First-principles data

According to GGA-PBEsol, a Ni-on-Ge substitution in β-germanium(IV) nitride (16.7% Ni substitution) (remark: doubtful: the moment doesn't fit the electron count, so bands are partly filled on this k-mesh) has a M_tot per cell of 1.25 Bohr magnetons and a maximum spin magnetic moment on a single atom of 0.615 Bohr magnetons.
At the HSE level, P substituting for O in LuSb2O4Cl [P4/mmm] (1 in 16) shows a M_tot per cell of 1 Bohr magnetons and a maximum spin magnetic moment on a single atom of 0.328 Bohr magnetons.
According to HSE12s, Cu substituting for Si in zinc-blende SiGe [F-43m] (1 in 27) has a M_tot per cell of 3 Bohr magnetons and a maximum spin magnetic moment on a single atom of 0.327 Bohr magnetons.
At the r2SCAN+rVV10 level, Nb substituting for Cd in chalcopyrite CdSiAs2 [I-42d] (1 in 10) shows a M_tot per cell of 1 Bohr magnetons and a maximum spin magnetic moment on a single atom of 0.576 Bohr magnetons.
At the r2SCAN+rVV10 level, Ga substituting for Sn (site 1 of 2) in Ca2Sn3O8 [C2/m] (1 in 6) shows a M_tot per cell of 1 Bohr magnetons and a maximum spin magnetic moment on a single atom of 0.183 Bohr magnetons.
At the r²SCAN level, a Pd-on-Ni substitution in Fe₂Ir₉Ni [P4/mmm] (1/4 substitution) (remark: doubtful: the cells may be in different spin or electronic states, so their differences needn't come from the stated change) shows a M_tot per cell of 33.81 Bohr magnetons.
According to GGA-PBEsol, a Ge-on-Zn substitution in chalcopyrite zinc silicon diarsenide (6.25% Ge substitution) (remark: doubtful) has a M_tot per cell of 0.242 Bohr magnetons and a maximum spin magnetic moment on a single atom of 0.032 Bohr magnetons.
According to HSEsol, a Pd-on-Ru substitution in tetragonal perovskite monostrontium ruthenate [I4/mcm] (1/8 substitution) has a M_tot per cell of 16.01 Bohr magnetons and a maximum spin magnetic moment on a single atom of 1.464 Bohr magnetons.